Simulation summary

3C-SiC(110), 7.7 Å film, hydrogen-capped by DFT (PBEsol) -> ionization potential 5.1 eV